{"formula": "ZnMoO4 (zinc molybdenum oxide)", "sg": "#2", "case": "mobile electrons", "xc": "HSE06+SOC", "Seebeck coefficient at 900 K (doping 1e+18 per cm³) [μV/K]": -759, "Seebeck coefficient at 900 K (doping 1e+19 per cm³) [μV/K]": -561, "Seebeck coefficient at 900 K (doping 1e+20 per cm³) [μV/K]": -362, "Seebeck coefficient at 900 K (doping 1e+21 per cm³) [μV/K]": -163}
{"formula": "rhombohedral YOF", "sg": "R-3m", "case": "electrons", "xc": "HSE06+SOC", "Seebeck coefficient at 900 K (doping 1e+18 per cm³) [μV/K]": -754, "Seebeck coefficient at 900 K (doping 1e+19 per cm³) [μV/K]": -555, "Seebeck coefficient at 900 K (doping 1e+20 per cm³) [μV/K]": -357, "Seebeck coefficient at 900 K (doping 1e+21 per cm³) [μV/K]": -160}
{"formula": "K2CuTaSe4 (potassium copper tantalum selenide)", "sg": "#70", "case": "holes", "xc": "r²SCAN+SOC", "Seebeck coefficient at 900 K (doping 1e+18 per cm³) [μV/K]": 781, "Seebeck coefficient at 900 K (doping 1e+19 per cm³) [μV/K]": 583, "Seebeck coefficient at 900 K (doping 1e+20 per cm³) [μV/K]": 385, "Seebeck coefficient at 900 K (doping 1e+21 per cm³) [μV/K]": 192}
{"formula": "CaZr(BO3)2", "sg": "#148", "case": "holes", "xc": "HSE06+SOC", "Seebeck coefficient at 900 K (doping 1e+18 per cm³) [μV/K]": 836, "Seebeck coefficient at 900 K (doping 1e+19 per cm³) [μV/K]": 638, "Seebeck coefficient at 900 K (doping 1e+20 per cm³) [μV/K]": 439, "Seebeck coefficient at 900 K (doping 1e+21 per cm³) [μV/K]": 243}